DFT results

DFT (PBEsol) gives tetragonal (P42/nmc) Hf0.5Zr0.5O2 with W on 6.25% of the cation sites and compensating vacancies on 3.12% of the cation sites (stress-free, one quasi-random Zr15Hf14W2O64 cell) (remark: the same calculation in r2SCAN+rVV10 missed its lab check; the tetragonal cell is distorted, and is tetragonal only on average) an energy relative to the polar Pca21 phase of 16.2 meV per formula unit.